[r2SCAN] NaMn3Ge4O12 [Im-3] (remark: the magnetic order is undecided): largest atomic moment = 3.87 μB, magnetisation = 0.28 T, size of the spin polarisation at Fermi level = 32 %, lead of parallel spins over the best other order = -7 meV per magnetic atom
[r2SCAN] lanthanum pentanickel [F-43m, no. 216]: net magnetic moment = 0.42 μB per atom